## Co4Ge5 in P-4c2
r²SCAN results
largest atomic moment: 0.65 μB
magnetisation: 0.00 T
size of the spin polarisation at Fermi level: 14 %

## Hf$_{2}$IrAuGe$_{2}$ in P2$_{1}$/m, monoclinic
r²SCAN results
shear modulus: 77 GPa
Young's modulus: 202 GPa